{"compound": "Ge3SnSe2Te2", "space_group": "P4mm", "method": "PET-OMat-S (machine-learned potential)", "lowest q = 0 optical phonon frequency ν_opt (minus sign if imaginary) [cm-1]": -83.41}
{"compound": "Hf2Co2Cu", "space_group": "P4/mbm", "method": "PBEsol", "lowest q = 0 optical phonon frequency ν_opt (minus sign if imaginary) [cm-1]": -66.25}
{"compound": "CdInBiTe", "space_group": "R3m", "method": "SevenNet-0+D3(BJ) (machine-learned potential)", "lowest q = 0 optical phonon frequency ν_opt (minus sign if imaginary) [cm-1]": 28.80}
{"compound": "TiIr2Al5", "space_group": "I4/mmm", "method": "HSE06", "lowest q = 0 optical phonon frequency ν_opt (minus sign if imaginary) [cm-1]": 114.5}